Computed values

formula  system  method  remark  result
pristine TiN(100)  one impact of a neutral 25 eV Cl atom, normal impact, 0.1 Å off the highest Ti site, straight-line path 0.10 Å from an Ti 0.2 Å beneath the top and 0.10 Å from an N 2.2 Å beneath the top, slab temperature 0 K, depth zero at the host's top atom, positive beneath and negative above it  r2SCAN molecular dynamics  one trajectory, not a mean  substrate kinetic energy Ek at 0.7 fs 0.00 eV; substrate kinetic energy Ek at 5.8 fs 0.04 eV; substrate kinetic energy Ek at 10.9 fs 0.15 eV; substrate kinetic energy Ek at 16.2 fs 0.27 eV; substrate kinetic energy Ek at 20.3 fs 6.10 eV; substrate kinetic energy Ek at 31.9 fs 13.70 eV
molybdenum (110) with 0.5 monolayer of adsorbed oxygen in threefold hollow sites, forming a (2×1) superstructure  one impact of a neutral 50 eV Ar atom, normal-incidence trajectory aimed 0.1 Å off the highest atom (O), 0.10 Å from O at height 1.1 Å above the top and 1.65 Å from top-level Mo, slab at 0 K, depths from the highest host atom, positive downward  r2SCAN molecular dynamics  one trajectory, not a mean  substrate kinetic energy Ek at 633.6 fs 10.08 eV